First-principles data

K2Co(NO2)2Cl2 in No. 2
functional: r2SCAN+U shifted to the HSE06 gap
index of refraction at 39° to the b-axis for a wavelength of 589 nm: 1.56
n (λ = 589 nm, E at 48° to a): 1.61
n (λ = 589 nm, E at 47° to a): 1.81

C15H11I2MnN3 in No. 15
functional: r2SCAN+rVV10
average Bader charge of Mn: 1.32 e
average Bader charge of C: 0.20 e
average Bader charge of N: -1.36 e
average Bader charge of H: 0.09 e
average Bader charge of I: -0.65 e